First-principles data

low-density non-crystalline InGaZnO4 (mass density 5.24 g/cm³), Ga atom (bonded to 4 O; 3.38 Å from the defect) at an O vacancy holding two H (charge 0; as two H on metals; the missing O was bonded to 2 In and 2 Zn; nearest metals Zn at 2.1 Å, In at 2.2 Å, Zn at 2.6 Å, In at 3.2 Å and Ga at 3.4 Å) by r²SCAN (remark: such values missed their lab check; a learned potential made the glass; includes a lasting rearrangement of the glass) -> C_Q (e²qQ/h) of ⁷¹Ga 15.5 MHz, η (EFG) 0.40
hexagonal elemental ruthenium (space group P6_3/mmc, No. 194), cleavage through a sheet of Ca on Ru sites in the (0001) plane, Ca at the cleaved surface after relaxation, Ca areal density 3.95 nm⁻², i.e. 1 per 4 in-plane primitive cells, uncharged cell, interlayer spacing 2.13 Å at the cut by r²SCAN -> Ca Bader charge 1.33 e, closest Ca-Ru contact 2.992 Å, signed perpendicular distance Δz of Ca above the outermost atom of the host 1.32 Å
Cu2O(100) with 5.6 bridging OH per nm² (a model of copper's native oxide), trimethoxy(propyl)silane adsorbed, 1.43 nm² cell, gas at 10 Pa by transition-state theory on rev-vdW-DF2//r2SCAN+rVV10 (remark: not checked against measurements) -> log10 of the fractional coverage of physisorbed or chemisorbed intact molecules in equilibrium with the gas at 250 °C, not counting reactions -7.3
surface reaction CH2N* → CH2* + N* on the Ni-terminated δ-Ni2Si(100) surface (axes b < a < c) by harmonic transition-state theory on RPBE//rev-vdW-DF2 -> decadic logarithm of the forward rate coefficient in s⁻¹ at 200 °C -3.6, decadic logarithm of the forward rate coefficient in s⁻¹ at 300 °C -0.9, decadic logarithm of the forward rate coefficient in s⁻¹ at 400 °C 1.1, base-10 logarithm of the per-site reverse rate constant in s⁻¹ at 300 °C and unit coverages 5.5
α-quartz silicon(IV) oxide (space group P3_221, No. 154), germanium at the silicon position next to a native oxygen interstitial (Ge(Si)–O(i)), charge -1, spin 1/2, about C1 symmetry, nucleus: O with 1 Si at 1.60 Å and 1 Ge at 1.76 Å, 2.65 Å from the atom with the most spin by r2SCAN on HSE06 geometries (remark: in a test radical the isotropic part was over 25% off the all-electron value) -> a_iso(¹⁷O) 6.07 MHz, ¹⁷O anisotropic hfi parameter (A∥ − a)/2 0.31 MHz
gas-phase ion-pair formation e⁻ + MoCpH(CO)3 → MoCp(CO)3⁺ + H⁻ + e⁻ by r2SCAN-D4//ωB97X-D3(BJ) (remark: not checked against measurements) -> 0 K thermochemical threshold energy 9.58 eV
(100) face of silicon, 2×1 reconstructed and covered with one hydrogen per dimer atom, after 5.1 hydrogen atoms per square nanometer are swapped for bromine, recoil ejection of Br from the surface, Br knocked outward at 0° to the surface normal, no atom higher, 1 Br-Si bond to the substrate, 1.18 nm² supercell at 0 K by PBEsol on r2SCAN geometries (remark: the same calculation in r2SCAN missed its lab check on differences between elements' cohesive energies) -> energy required to fully detach neutral Br without re-optimisation of any atomic positions 3.79 eV
Cu(111) (clean surface), reaction BuPO3H2 → O2P(OH)Bu* + H* (by O-H scission; BuPO3H2 = butylphosphonic acid), 10 Pa gas pressure, 1.48 nm² cell by transition-state theory on r2SCAN+rVV10 (remark: this method missed its lab check on sticking probabilities; assumes that the H is carried off) -> log10 of the net rate per site in s⁻¹ at 150 °C, ignoring competing reactions 4.3, log10 of the net rate per site in s⁻¹ at 250 °C, ignoring competing reactions 4.3, log10 of the net rate per site in s⁻¹ at 350 °C, ignoring competing reactions 4.2, log10 of the net rate per site in s⁻¹ at 450 °C, ignoring competing reactions 4.1
initially clean anatase TiO2(101) after adsorption of 7.8 HBr/nm², reaction HBr(g) → HBr(surface, split or whole), A = 1.16 nm² per surface cell by rev-vdW-DF2//r2SCAN+rVV10 (remark: not checked against measurements; a rebuilt layer, which a real surface needn't reach) -> ΔEr averaged over coverage from 0 to this value -0.84 eV, mean ΔE_rxn from 5.2 nm⁻² up to this coverage -0.26 eV
clean RuAl(110) slab, surface Ru atom (bonded to 6 Al and 4 Ru, and to I of the adsorbate; 0.1 Å above the adsorbate-free surface's top heavy atom; one of 2 alike) beside reacted HI (split into I (on Ru) and H (on Ru)), adsorbed at a surface density of 1.00 × 10¹⁴ per cm² by r2SCAN on r2SCAN+rVV10 geometries (remark: other products may be lower) -> ground-state q_Bader(Ru) -1.63 e, atoms-in-molecules (AIM) charge on Ru with the core vacancy present and its charge counted -1.49 e
cubic nickel monoaluminide (space group Pm-3m, No. 221), free-standing 0.74 nm thick (111) film, 9 atomic layers, Al-terminated on both sides, ordered H adlayer of 7.1 atoms/nm² on the top surface, T = 300 K, transport along [1-21] by PBEsol on rescaled r2SCAN geometries (remark: not checked against measurements) -> conductance per unit width in the ballistic limit (Fermi energy shifted by -0.2 eV) 8.20 G₀/nm, conductance per unit width in the ballistic limit (Fermi energy shifted by -0.1 eV) 6.93 G₀/nm, conductance per unit width in the ballistic limit (Fermi energy shifted by +0.1 eV) 8.01 G₀/nm, conductance per unit width in the ballistic limit (Fermi energy shifted by +0.2 eV) 7.51 G₀/nm
W(110) (clean surface), reaction Mo(C6H6)2 → C12H11Mo* + H* (by C-H scission) at a full inhibitor layer of (dimethylamino)trimethylsilane (bound by SiMe3(NMe2) → SiC5H14N* + ½ H2; 2.0 per nm²), less one molecule per cell,, slab cell with a surface area of 1.48 nm² by r2SCAN+rVV10 -> atoms-in-molecules (AIM) charge of the reacting W atom at the transition state 0.36 e, atoms-in-molecules (AIM) charge of the reacting C atom at the transition state -0.45 e, atoms-in-molecules (AIM) charge of the reacting H atom at the transition state -0.16 e
regular In–O bond near the interface between amorphous InGaZnO4 and amorphous Al2O3 on top of it, 2.0 Å into the amorphous InGaZnO4 from interface 1, total charge 0, reaction: among the atoms of In-O + HF, a step that breaks In-O, In-O, In-O, In-O, Zn-O, O-Al and O-H and forms In-O, In-O, In-F, In-O, O-Al, O-Al and O-H by RPBE (remark: one path at one site in one model; a more direct path may be much lower; not checked against measurements) -> TS energy referenced to the separated reactants, neutral site and gas-phase HF 0.59 eV
Mo(110) with one threefold-site O atom per two top-layer Mo atoms (2×1 periodicity), surface Mo atom (bonded to H, O and 10 Mo; 1.2 Å below the adsorbate-free surface's top heavy atom) beside reacted HexSH (split into C6H13S (on Mo) and H (on Mo)), adsorbed at a surface density of 0.89 × 10¹⁴ per cm² by r2SCAN on r2SCAN+rVV10 geometries (remark: other products may be lower) -> ground-state q_Bader(Mo) 0.47 e, atoms-in-molecules (AIM) charge on Mo with the core vacancy present and its charge counted 0.01 e
orthorhombic molybdenum hemicarbide (space group Pbcn, No. 60), tungsten interstitial (W(i)) by PBEsol on r2SCAN geometries (remark: not checked against measurements; it pushes an atom of Mo off its site) -> E_sol(W) vs. bulk W 6.01 eV
SiH2Cl2 on (2×1) Si0.5Ge0.5(100) with the dimer dangling bonds saturated by hydrogen, one H per dimer atom, 0.82 intact molecules per nm² by rev-vdW-DF2//r2SCAN+rVV10 (remark: not checked against measurements; one random arrangement of the alloy) -> adsorption energy (negative if bound) -0.30 eV
(Be, O)-codoped rock-salt GaN with 8.33% of the cations replaced by Be and 8.33% of the anions by O, zero stress, one Ga44Be4N44O4 special quasirandom structure (SQS) by r2SCAN+rVV10 (remark: not checked against measurements) -> a-axis lattice constant 4.201 Å
ionizing electron–Zr(OH)4 collision producing Zr(OH)3 + OH⁺ + 2e in the gas phase by CCSD(T)//ωB97X-D3(BJ) (remark: not checked against measurements) -> 0 K thermochemical threshold energy 18.34 eV
gas-phase reaction WCl5 + Si(OH)(OSiH3)3 → W(OSi(OSiH3)3)Cl4 + HCl, second reactant: a molecular model of a lone silanol; surface modeled: silica by ωB97X-D3(BJ) -> S(TS) − S(separated reactants) at 298 K and 1 bar on the doublet spin surface -217.4 J/(mol K), ΔZPE‡ (doublet, relative to separated reactants) -7.1 kJ/mol
monoclinic HfO2 (space group P21/c), interstitial Mo, charge +1, spin 1/2, about C1 symmetry, nucleus: Hf with 7 O at 2.04 to 2.26 Å, 4.93 Å from the atom with the most spin by r2SCAN on HSE06 geometries (remark: hardly checked against measurements for such a metal; the isotropic part lacks core polarization) -> isotropic hyperfine coupling constant of ¹⁷⁷Hf 15.0 MHz, axial part (A∥ − A_iso)/2 of the ¹⁷⁷Hf hyperfine tensor 0.88 MHz
cubic aluminium (space group Fm-3m, No. 225), substitutional titanium atom (TiAl) by r2SCAN + defect scattering theory -> residual resistivity increase per at.% of defects, dilute limit 6.17 μΩ cm per at.%
a-In-Zn-O (cation ratio In:Zn = 1:2), O atom (bonded to 1 In and 2 Zn; 2.89 Å from the defect) at interstitial H (charge -1; as H on metal; nearest metals Zn at 1.7 Å, Zn at 1.8 Å, In at 2.1 Å, Zn at 3.1 Å and Zn at 3.7 Å) by r²SCAN (remark: not checked against measurements; a learned potential made the glass; usually not the lowest form at this charge; without the cell's charged background, about 0.2 eV higher per unit of positive charge; with the core hole its sign may differ) -> initial-state O 1s core-level binding energy shift relative to the O average in the defect-free film -0.10 eV, initial-state O 1s core-level shift (CLS) from the same atom's binding energy in the pristine structure -0.16 eV
Ge(100)-(2×1) with 0.5 ML OH and 0.5 ML H (one of each on every dimer, OH all on one side of the row), gain peak (mostly the antisymmetric N-C stretch of CH3 bonded to N) in the infrared difference spectrum (after less before, reacting groups only, field normal to the surface, 20 cm-1 line width) of the step O-H* + Hf(NMe2)4 → O-Hf(NMe2)3* + HNMe2, A_cell = 1.3 nm² by r2SCAN+rVV10 (remark: not checked against measurements; this method's intensities are noisy on Si and Ge, and weak ones by twofold or more; the product may have lower forms) -> increase in infrared intensity per cell (equivalent single line of the same height) 59 km/mol